DFT results

With r2SCAN meta-GGA, we obtain for Na2CdPtO4 (space group P2/m, No. 10) a valence-band separation Ev1 − Ev2 of 0.87 eV. Calculations on Cs2MgSe2 (space group Ibam, No. 72) with r2SCAN+rVV10 yield a valence-band separation Ev1 − Ev2 of 0.22 eV. With r2SCAN+rVV10, we obtain for C9H11NOS (space group P-1, No. 2) a valence-band separation Ev1 − Ev2 of 0.11 eV. Calculations on RbTlHgBr4 (space group P2_1/m, No. 11) with r2SCAN+rVV10 yield a valence-band separation Ev1 − Ev2 of 0.00 eV. Calculations on As2TeSe2 (space group C2/m, No. 12) with r2SCAN+rVV10 yield a valence-band separation Ev1 − Ev2 of 0.33 eV. Calculations on CuAs3O8 (space group C2/m, No. 12) with r2SCAN meta-GGA yield a valence-band separation Ev1 − Ev2 of 0.24 eV. With r2SCAN+rVV10, we obtain for AgBrCl6 (space group P-1, No. 2) a valence-band separation Ev1 − Ev2 of 0.26 eV. Calculations on Tl3SmBi2Se6 (space group C2/m, No. 12) with r2SCAN+rVV10 yield a valence-band separation Ev1 − Ev2 of 0.75 eV. With r2SCAN+rVV10, we obtain for CsAlP2SeS6 (space group C2, No. 5) a valence-band separation Ev1 − Ev2 of 0.11 eV. Calculations on Tl6IBr5 (space group C2/m, No. 12) with r2SCAN+rVV10 yield a valence-band separation Ev1 − Ev2 of 0.41 eV. With r2SCAN meta-GGA, we obtain for Cu2MgTiSe4 (space group I-42m, No. 121) a valence-band separation Ev1 − Ev2 of 0.00 eV. With r2SCAN meta-GGA, we obtain for LiAg3O2 (space group Ibam, No. 72) a valence-band separation Ev1 − Ev2 of 0.16 eV. Calculations on Rb3HI2 (space group P-3m1, No. 164) with r2SCAN+rVV10 yield a valence-band separation Ev1 − Ev2 of 0.96 eV. With r2SCAN+rVV10, we obtain for C11H15ClN2O2 (space group P2_1/m, No. 11) a valence-band separation Ev1 − Ev2 of 0.06 eV. Calculations on AgScS2 (space group P-3m1) with r2SCAN meta-GGA yield a valence-band separation Ev1 − Ev2 of 0.00 eV. Calculations on RbBeCl3 (space group Cmc2_1, No. 36) with r2SCAN+rVV10 yield a valence-band separation Ev1 − Ev2 of 0.00 eV.